Simulation summary

Compound, Symmetry, Case, Functional, Remark, Result
amorphous In-Ga-Zn oxide (In:Ga:Zn = 2:2:1), -, "O atom (bonded to 2 In and 2 Ga; 3.82 Å from the defect) at interstitial H (charge +1; as a hydroxyl; nearest metals In at 2.6 Å, In at 2.8 Å, In at 2.9 Å, In at 3.0 Å and Ga at 3.1 Å)", LAK on r2SCAN geometries, such values missed their lab check; a learned potential made the glass, quadrupole coupling C_Q of ¹⁷O -2.26 MHz
amorphous In-Ga-Zn oxide (In:Ga:Zn = 4:1:1), -, "In atom (bonded to 6 O at 2.06 to 2.43 Å) (the higher in coupling of 2 such), defect-free, quenched sample 3", DFT (r2SCAN), "such values missed their lab check, which had only other elements; a learned potential made the glass", quadrupole coupling C_Q of ¹¹⁵In 317 MHz; field-gradient asymmetry η 0.78
N at the coincidence interface of Mo(110) with N-terminated wurtzite AlN(000-1), -, "one solute atom per 0.84 nm², matched at 6:5 surface cells, rotated by 19.5°, AlN strained by 1.4% and -0.6%", RPBE, "the same calculation in r2SCAN missed its lab check; an idealized interface, with no sites tried inside the AlN", Rice-Wang change in the work of separation per solute atom (negative if embrittling) (solute on the Mo fracture surface) -0.96 eV
formation of Ta(CO)4* and cyclo[CCHCHCHCH]* from Ta(cyclo[CCHCHCHCH])(CO)4* on the Al3Ta(110) surface terminated by Al atoms, -, -, harmonic transition-state theory on optB88-vdW//rev-vdW-DF2, the same calculation in rev-vdW-DF2 missed its lab check on barriers, "log10 of the forward rate constant in s⁻¹ (200 °C) 10.0; log10 of the forward rate constant in s⁻¹ (300 °C) 10.6; log10 of the forward rate constant in s⁻¹ (400 °C) 11.0; log10 of the backward rate constant in s⁻¹ (300 °C, per site at unit coverages) 10.0"
atomic N on the Mo(111) surface, -, "1.9 N atoms/nm², most stable site", rev-vdW-DF2, -, largest displacement of a host atom 0.23 Å; strain energy of the host lattice 0.45 eV
O interstitial in a metal–insulator–metal stack of amorphous Al2O3 with Mo(110) electrodes, -, "3.3 Å into the electrode, measured from interface 1, 8.9×10¹³/cm²", DFT (PBEsol), one site in one model; only its sign was checked against measurements, shift of the electron barrier (positive if the effective work function rises) -0.04 eV
Mg in fcc Al (at the Σ3 (112)[1-10] STGB), -, "on Al sites, solute coverage 1.28 atoms/nm²", DFT (r2SCAN), the solute changed the boundary's structure, "shortest Mg-Al distance 2.83 Å; expansion normal to the boundary, relative to the clean one -0.18 Å"
amorphous InGaZnO4, -, "Ga atom (bonded to 4 O; to 5 O without the defect; 2.39 Å from the defect) at an O vacancy (charge 0; the missing O was bonded to 2 In, 1 Ga and 1 Zn; nearest metals In at 2.1 Å, Zn at 2.2 Å, In at 2.3 Å, Ga at 2.4 Å and Zn at 3.3 Å)", DFT (r2SCAN), such values missed their lab check; a learned potential made the glass, quadrupole coupling C_Q of ⁷¹Ga 38.1 MHz; field-gradient asymmetry η 0.38
Si-I, -, "pair made of B on a lattice site and N on a lattice site (B(Si)–N(Si)), charge -1, spin 1/2, about C3v symmetry, nucleus: Si with 4 Si at 2.36 Å, 5.59 Å from the atom with the most spin, mean of 3 alike", PBEsol on HSE06 geometries, sensitive to the k-mesh, net spin on the atom (in its Voronoi cell) 0.013 electrons
reaction Ru(MeCp)* + H* → Ru* + MeCpH* on Ru(0001), -, MeCpH: 1-methylcyclopentadiene, harmonic transition-state theory on r2SCAN+rVV10//rev-vdW-DF2, "the same calculation in rev-vdW-DF2 missed its lab check on barriers; the path may rise further; only an estimate, as no saddle converged", "log10 of the forward rate constant in s⁻¹ (200 °C, per site at unit coverages) -4.1; log10 of the forward rate constant in s⁻¹ (300 °C, per site at unit coverages) -1.5; log10 of the forward rate constant in s⁻¹ (400 °C, per site at unit coverages) 0.2; log10 of the backward rate constant in s⁻¹ (300 °C, per site at unit coverages) 6.7"
AlN, P63mc, "recoiling Al atom, wurtzite structure, bonded to 4 N, 192-atom cell at 0 K, kicked about 3° off [11-20], 33° from pointing at a bonded neighbour, on a line that passes 0.2 Å from the Al atom 3.1 Å ahead", r2SCAN molecular dynamics, not checked against measurements, "threshold displacement energy (for any lasting damage) 59.0 eV; threshold displacement energy (for a Frenkel pair, not necessarily of the struck atom) 59.0 eV"
SiH2(CH3)2 adsorbed on Co(0001), -, -, rev-vdW-DF2, "this method missed its lab check; some starts fell apart, so it may be short-lived", "adsorption energy (negative if bound) -0.30 eV; formation energy (against CH4(g), SiH4(g) and H2(g)) 0.17 eV"
"CoCp(CO)2 adsorbed on hydroxylated bixbyite Y2O3(111), with 3.1 bridging OH per nm²", -, "molecular adsorption, coverage 0.52 nm⁻²", HSE06-D3//r2SCAN+rVV10, not checked against measurements; a bond of the surface opens, adsorption energy (negative if bound) -1.88 eV
gaseous VI, -, name: vanadium monoiodide, ωB97M-V//ωB97X-D3(BJ), -, ground-state spin multiplicity 5
Ti2CN, I41/amd, "Cu migration by the vacancy mechanism, an ordered alloy, on Ti's site, paired with a vacancy of Ti", HSE06 on r2SCAN geometries, not checked against measurements; a hybrid on so coarse a k-mesh is unreliable in a metal; activation energies built on it missed their lab check, migration barrier (in all three dimensions) 3.35 eV
reaction TaCl4Br(g) + e⁻ → TaCl3Br⁺(g) + Cl⁻(g) + e⁻, -, -, r2SCAN-D4//ωB97X-D3(BJ), not checked against measurements, thermochemical threshold energy at 0 K 7.13 eV
wurtzite CdSe, -, Ta interstitial defect (Ta(i)), hybrid DFT (HSE06), this charge state isn't settled, "distance from the Ta atom to its nearest neighbour, Se (charge +4) 2.39 Å; distance from the Ta atom to its nearest neighbour, Se (charge +3) 2.72 Å; distance from the Ta atom to its nearest neighbour, Se (charge +2) 2.81 Å"
a-InGaO (In:Ga = 3:1), -, "O atom (bonded to 4 In; 2.94 Å from the defect) at an O vacancy holding one H (charge +1; as H on metal; the missing O was bonded to 1 In and 2 Ga; nearest metals Ga at 1.7 Å, In at 2.2 Å, Ga at 2.4 Å, Ga at 2.7 Å and Ga at 3.5 Å)", DFT (r2SCAN), "not checked against measurements; a learned potential made the glass; without the cell's charged background, about 0.2 eV higher per unit of positive charge; with the core hole its sign may differ", initial-state O 1s binding-energy shift (relative to its element's mean in the defect-free film) 0.00 eV; initial-state O 1s binding-energy shift (relative to the same atom without the defect) 0.21 eV
a-InZnO (In:Zn = 1:3), -, "Zn atom (bonded to 4 O at 1.94 to 2.02 Å), pristine, quenched model 1", HSE06 on r2SCAN geometries, such values missed their lab check; a learned potential made the glass, quadrupole coupling C_Q of ⁶⁷Zn 16.2 MHz
β-Si3N4, -, "Pt dopant on a Si site (Pt(Si)), q = -4, with off-site relaxation of the platinum atom", DFT (r2SCAN), -, on-site force constant of Pt (softest direction) 9.0 eV/Å²; on-site force constant of Pt (intermediate direction) 18.5 eV/Å²; on-site force constant of Pt (stiffest direction) 36.9 eV/Å²
gas-phase dissociative ionization e⁻ + MeOH → CH3⁺ + OH + 2 e⁻, -, parent molecule: methanol, ωB97M-V//ωB97X-D3(BJ), -, thermochemical threshold energy at 0 K 13.63 eV
SrHfO3 perovskite (2 Y_Hf + 1 O vacancy per 8 f.u.), -, "lowest in energy of the configurations tested, no applied stress, space group Pm, referred to pseudocubic axes a ≤ b ≤ c", r2SCAN+rVV10, not checked against measurements; includes local shifts around the defects, mean polar displacement of Hf along a 0.000 Å; mean polar displacement of Hf along b 0.024 Å; mean polar displacement of Hf along c 0.030 Å; ionic polarization from formal charges 3.4 μC/cm²
GdScO3 with the perovskite structure, -, "biaxially strained (001) film, ε = 0%, Pnma structure", r2SCAN+rVV10, not checked against measurements; functionals give different space groups, effective coordination number of Sc 6; largest displacement of Sc from its ideal site 0.00 Å; largest displacement of O from its ideal site 0.73 Å
amorphous SiO2 with 4.1 OH per nm², -, "N atom (in C12H33HfN4; bonded to 2 C and Hf; one of 3 alike) of reacted Hf(NEtMe)4 (turned into C12H33HfN4 (with H from the slab, on O)), coverage 0.69 per nm²", r2SCAN ΔSCF on r2SCAN+rVV10 geometries, "not checked against measurements; one small patch, and a learned potential made the glass; the surface is metastable, as it has a lower form; other products may be lower", core-level N 1s binding-energy shift (relative to N bonded to 2 C and Hf in gaseous Hf(NEtMe)4) -0.66 eV; initial-state part of the N 1s shift (relative to N bonded to 2 C and Hf in gaseous Hf(NEtMe)4) -0.10 eV; final-state (screening) part of the N 1s shift (relative to N bonded to 2 C and Hf in gaseous Hf(NEtMe)4) -0.56 eV